DFT results

formula; symmetry; case; method; surface energy [J/m2]
cubic CdS; F-43m; (110) slab, 4.2 Å slab; PET-OMat-S (machine-learned potential); 0.29